Calculated properties

* SnGaIr2Ba (No. 129): GGA-PBEsol formation energy -0.42 eV per atom
* AlGaPSb (Pm): PET-OMAD-S (machine-learned potential) bulk modulus 62 GPa